Simulation summary

[PET-OMAD-S (machine-learned potential)] Mo1 N8 Ti7 (#10) (remark: without LO-TO splitting): maximum zone-center phonon frequency (no LO-TO splitting) = 624 cm^-1